Computed values

When CoCrTa<sub>2</sub> (P4/mmm, #123) is calculated with LDA, the N(E) within ~0.4 eV of E<sub>F</sub> is 0.938 states/eV per atom.
When a neutral Zn-site vacancy in ZnNi<sub>2</sub>La<sub>2</sub> (Immm, #71) (30-atom cell, μ<sub>i</sub> = μ<sub>i</sub>(pure element)) is calculated with r²SCAN+rVV10+SOC (remark: doubtful: it includes the strain energy of another functional's geometry), the ΔE<sub>f</sub> is 1.68 eV.
We ran r²SCAN on CoMn<sub>5</sub> (Cmmm, #65) (remark: doubtful: it includes the strain energy of another functional's geometry) and found that its heat of formation is 0.25 eV per atom.
When Mo2AsP (Pmc21) is calculated with r²SCAN, the mean interatomic distance between phosphorus and its 8 nearest neighbouring atoms is 2.635 Å.
When an Ir<sub>2</sub>WTi<sub>3</sub>(101) slab (P4/mmm, #123) (8.8-Å-thick slab) is calculated with r²SCAN, the average distance from each atom to its closest neighbor is 2.579 Å, the vertical distance between the film's topmost and bottommost nuclei is 7.590 Å and the shortest interatomic distance d<sub>min</sub> is 2.476 Å.
We ran HISS on an indium orthotantalate(100) slab (Cmmm, #65) (10.1-Å-thick slab) and found that its calculated smallest direct gap is 1.842 eV.
We ran PET-OMat-S (machine-learned potential) on LaRhGa4Ge2 (P4/mmm) and found that its elastic tensor component C<sub>44</sub> is 41.71 GPa, its ν (Hill average) is 0.321, its polycrystalline longitudinal elastic wave velocity v<sub>l</sub> is 4.126 km/s, its transverse acoustic velocity v<sub>T</sub> in polycrystalline form is 2.118 km/s and its Debye temperature derived from elastic moduli is 262.0 K.
When a substitutional Sn impurity at the Bi site in BiNi<sub>2</sub>ZrSc<sub>4</sub> (Fmmm, #69) (substitution level 1/4) is calculated with HISS, the N(E) within ~0.4 eV of E<sub>F</sub> is 0.637 states/eV per atom.
We ran GGA-PBEsol on Co2PtNi2Al5 (P4/mmm) and found that its N(E) within ~0.2 eV of E<sub>F</sub> is 0.454 states/eV per atom, its G<sub>Hill</sub> is 84.90 GPa, its VRH-averaged elastic modulus E is 221.3 GPa, its elastic tensor component C<sub>11</sub> is 292.0 GPa, its elastic tensor component C<sub>12</sub> is 114.5 GPa and its elastic tensor component C<sub>13</sub> is 164.5 GPa.
We ran rMS-RPBEl on Mo<sub>8</sub>WTa<sub>2</sub> (C2/m, #12) (remark: doubtful: it includes the strain energy of another functional's geometry) and found that its heat of formation is -0.08 eV per atom.
When a thin (110)-oriented layer of SnCsS<sub>3</sub> (roughly 7 Å in thickness, outermost S sites occupied by O) is calculated with TM, the calculated smallest direct gap is 2.315 eV.
We ran GGA-PBEsol on W5Mo3 (R32) (remark: without LO-TO splitting) and found that its highest optical phonon frequency at Γ is 280 cm^-1.